[PBE0] cubic Ca2AuSb (Fm-3m): calculated band gap = 1.19 eV
[HSE06] akimotoite (MgSiO3) (R-3), +3% uniaxial strain along [0001]: calculated band gap = 7.87 eV; vs lab value: unstrained MgSiO3 (enstatite, Pbca): band gap 8.8 eV (300 K, normal-incidence specular reflectance)